{"compound": "gaseous Ge(allyl)2", "system": "name: bis(allyl)germanium", "method": "binary-encounter-Bethe (BEB) theory on G0W0 levels//ωB97X-D3(BJ)", "remark": "not checked against measurements", "total electron-impact ionization cross section at 10 eV [Å²]": 0.742, "total electron-impact ionization cross section at 12 eV [Å²]": 2.04, "total electron-impact ionization cross section at 15 eV [Å²]": 4.45, "total electron-impact ionization cross section at 20 eV [Å²]": 9.07, "total electron-impact ionization cross section at 30 eV [Å²]": 15.4, "total electron-impact ionization cross section at 50 eV [Å²]": 20.0}
{"compound": "gaseous AsH2(NHtBu)", "system": "name: (tert-butylamino)arsine", "method": "binary-encounter-Bethe (BEB) theory on Hartree-Fock orbitals with an ωB97M-V threshold", "remark": "not checked against measurements", "total electron-impact ionization cross section at 10 eV [Å²]": 0.251}
{"compound": "gaseous Ga(allyl)3", "system": "name: tris(allyl)gallium", "method": "binary-encounter-Bethe (BEB) theory on G0W0 levels//ωB97X-D3(BJ)", "remark": "not checked against measurements", "total electron-impact ionization cross section at 10 eV [Å²]": 0.657, "total electron-impact ionization cross section at 12 eV [Å²]": 1.89, "total electron-impact ionization cross section at 15 eV [Å²]": 4.88, "total electron-impact ionization cross section at 20 eV [Å²]": 11.0, "total electron-impact ionization cross section at 30 eV [Å²]": 19.8, "total electron-impact ionization cross section at 50 eV [Å²]": 26.5}
{"compound": "gaseous LaCp2H", "system": "name: bis(cyclopentadienyl)hydridolanthanum", "method": "binary-encounter-Bethe (BEB) theory on Hartree-Fock orbitals with an ωB97M-V threshold", "remark": "not checked against measurements", "total electron-impact ionization cross section at 10 eV [Å²]": 1.50, "total electron-impact ionization cross section at 12 eV [Å²]": 3.64, "total electron-impact ionization cross section at 15 eV [Å²]": 6.59, "total electron-impact ionization cross section at 20 eV [Å²]": 12.2, "total electron-impact ionization cross section at 30 eV [Å²]": 20.1, "total electron-impact ionization cross section at 50 eV [Å²]": 26.6}
{"compound": "gaseous MeCpH", "system": "name: 1-methylcyclopentadiene", "method": "binary-encounter-Bethe (BEB) theory on G0W0 levels//ωB97X-D3(BJ)", "remark": "not checked against measurements", "total electron-impact ionization cross section at 10 eV [Å²]": 0.368, "total electron-impact ionization cross section at 12 eV [Å²]": 0.921, "total electron-impact ionization cross section at 15 eV [Å²]": 2.48, "total electron-impact ionization cross section at 20 eV [Å²]": 5.85, "total electron-impact ionization cross section at 30 eV [Å²]": 10.8, "total electron-impact ionization cross section at 50 eV [Å²]": 14.7}
{"compound": "gaseous AgCl(CO)", "system": "name: carbonylchlorosilver", "method": "binary-encounter-Bethe (BEB) theory on G0W0 levels//ωB97X-D3(BJ)", "remark": "not checked against measurements", "total electron-impact ionization cross section at 10 eV [Å²]": 0.00493, "total electron-impact ionization cross section at 12 eV [Å²]": 0.760, "total electron-impact ionization cross section at 15 eV [Å²]": 2.21, "total electron-impact ionization cross section at 20 eV [Å²]": 4.62, "total electron-impact ionization cross section at 30 eV [Å²]": 8.21, "total electron-impact ionization cross section at 50 eV [Å²]": 11.2}
{"compound": "gaseous ZrCl2Br", "system": "name: bromodichlorozirconium", "method": "binary-encounter-Bethe (BEB) theory on G0W0 levels//ωB97X-D3(BJ)", "remark": "not checked against measurements", "total electron-impact ionization cross section at 10 eV [Å²]": 0.209, "total electron-impact ionization cross section at 12 eV [Å²]": 0.572, "total electron-impact ionization cross section at 15 eV [Å²]": 3.05, "total electron-impact ionization cross section at 20 eV [Å²]": 7.07, "total electron-impact ionization cross section at 30 eV [Å²]": 11.8, "total electron-impact ionization cross section at 50 eV [Å²]": 15.2}
{"compound": "gaseous RhBr2", "system": "name: rhodium dibromide", "method": "binary-encounter-Bethe (BEB) theory on Hartree-Fock orbitals with an ωB97M-V threshold", "remark": "not checked against measurements", "total electron-impact ionization cross section at 10 eV [Å²]": 0.00589}
{"compound": "gaseous TeMe(SH)", "system": "name: methyl(sulfanyl)tellurium", "method": "binary-encounter-Bethe (BEB) theory on G0W0 levels//ωB97X-D3(BJ)", "remark": "not checked against measurements", "total electron-impact ionization cross section at 10 eV [Å²]": 0.679, "total electron-impact ionization cross section at 12 eV [Å²]": 1.82, "total electron-impact ionization cross section at 15 eV [Å²]": 3.86, "total electron-impact ionization cross section at 20 eV [Å²]": 7.10, "total electron-impact ionization cross section at 30 eV [Å²]": 11.0, "total electron-impact ionization cross section at 50 eV [Å²]": 13.3}
{"compound": "gaseous AlI3", "system": "name: aluminium triiodide", "method": "binary-encounter-Bethe (BEB) theory on G0W0 levels//ωB97X-D3(BJ)", "remark": "not checked against measurements", "total electron-impact ionization cross section at 10 eV [Å²]": 0.0345, "total electron-impact ionization cross section at 12 eV [Å²]": 1.90, "total electron-impact ionization cross section at 15 eV [Å²]": 5.90, "total electron-impact ionization cross section at 20 eV [Å²]": 11.0, "total electron-impact ionization cross section at 30 eV [Å²]": 16.6, "total electron-impact ionization cross section at 50 eV [Å²]": 19.3}
{"compound": "gaseous Nb(SH)5", "system": "name: pentakis(sulfanyl)niobium", "method": "binary-encounter-Bethe (BEB) theory on G0W0 levels//ωB97X-D3(BJ)", "remark": "not checked against measurements", "total electron-impact ionization cross section at 10 eV [Å²]": 0.215, "total electron-impact ionization cross section at 12 eV [Å²]": 2.28, "total electron-impact ionization cross section at 15 eV [Å²]": 6.67, "total electron-impact ionization cross section at 20 eV [Å²]": 13.5, "total electron-impact ionization cross section at 30 eV [Å²]": 21.6, "total electron-impact ionization cross section at 50 eV [Å²]": 26.7}
{"compound": "gaseous Pt(OH)(acac)", "system": "name: (acetylacetonato)(hydroxo)platinum", "method": "binary-encounter-Bethe (BEB) theory on Hartree-Fock orbitals with an ωB97M-V threshold", "remark": "not checked against measurements", "total electron-impact ionization cross section at 10 eV [Å²]": 0.282, "total electron-impact ionization cross section at 12 eV [Å²]": 0.945, "total electron-impact ionization cross section at 15 eV [Å²]": 2.54, "total electron-impact ionization cross section at 20 eV [Å²]": 6.47, "total electron-impact ionization cross section at 30 eV [Å²]": 13.0, "total electron-impact ionization cross section at 50 eV [Å²]": 19.0}
{"compound": "gaseous Ga(NHMe)", "system": "name: (methylamido)gallium", "method": "binary-encounter-Bethe (BEB) theory on G0W0 levels//ωB97X-D3(BJ)", "remark": "not checked against measurements", "total electron-impact ionization cross section at 10 eV [Å²]": 0.424, "total electron-impact ionization cross section at 12 eV [Å²]": 1.10, "total electron-impact ionization cross section at 15 eV [Å²]": 2.16, "total electron-impact ionization cross section at 20 eV [Å²]": 4.16, "total electron-impact ionization cross section at 30 eV [Å²]": 6.82, "total electron-impact ionization cross section at 50 eV [Å²]": 8.96}
{"compound": "gaseous TiCl3(OPh)", "system": "name: trichloro(phenoxo)titanium", "method": "binary-encounter-Bethe (BEB) theory on G0W0 levels//ωB97X-D3(BJ)", "remark": "not checked against measurements", "total electron-impact ionization cross section at 10 eV [Å²]": 0.147, "total electron-impact ionization cross section at 12 eV [Å²]": 0.859, "total electron-impact ionization cross section at 15 eV [Å²]": 4.09, "total electron-impact ionization cross section at 20 eV [Å²]": 10.5, "total electron-impact ionization cross section at 30 eV [Å²]": 19.5, "total electron-impact ionization cross section at 50 eV [Å²]": 26.7}
{"compound": "gaseous La(OEt)3", "system": "name: triethoxolanthanum", "method": "binary-encounter-Bethe (BEB) theory on Hartree-Fock orbitals with an ωB97M-V threshold", "remark": "not checked against measurements", "total electron-impact ionization cross section at 10 eV [Å²]": 0.236, "total electron-impact ionization cross section at 12 eV [Å²]": 1.11, "total electron-impact ionization cross section at 15 eV [Å²]": 3.31, "total electron-impact ionization cross section at 20 eV [Å²]": 8.73, "total electron-impact ionization cross section at 30 eV [Å²]": 16.9, "total electron-impact ionization cross section at 50 eV [Å²]": 24.4}
{"compound": "gaseous ZnCl(acac)", "system": "name: (acetylacetonato)chlorozinc", "method": "binary-encounter-Bethe (BEB) theory on G0W0 levels//ωB97X-D3(BJ)", "remark": "not checked against measurements", "total electron-impact ionization cross section at 10 eV [Å²]": 0.0715, "total electron-impact ionization cross section at 12 eV [Å²]": 0.684, "total electron-impact ionization cross section at 15 eV [Å²]": 2.51, "total electron-impact ionization cross section at 20 eV [Å²]": 6.59, "total electron-impact ionization cross section at 30 eV [Å²]": 12.9, "total electron-impact ionization cross section at 50 eV [Å²]": 18.7}